First-principles data

## Ag₂Tl₂AsCl(1 0 0) surface (space group Pmn2₁), 6.9 Å thin film
DFT (PBEsol) results
CBM depth below vacuum: 3.7 eV

## Co₂FeSi (space group Fm-3m)
DFT (PBEsol) results
net magnetization: 1.3 Bohr magnetons per atom
experimental value: saturation moment per atom 1.49 μB (bulk)